Calculated properties

Compound & Space group & System & Method & Bader charge of one O atom 2.9 Å from the defect center [e] & Mean Bader charge on the 2 O atoms in the lower-valued of 2 groups at 3.1 Å from the defect centre [e] & net Bader charge of one oxygen atom located 3.1 Å from the center of the defect, for the higher-valued of 2 kinds of site there [e] & Mean Bader charge per atom for 2 Hf atoms lying 3.3 Å from the defect center [e] & Bader charge of one O atom 3.5 Å from the defect center [e] & Bader charge of one O atom 3.7 Å from the defect center [e] \\
\hline
monoclinic HfO2 & P21/c & Sc on Hf's site next to interstitial H, charge 0 & DFT (r2SCAN) & -1.35 & -1.35 & -1.30 & 2.65 & -1.36 & -1.36 \\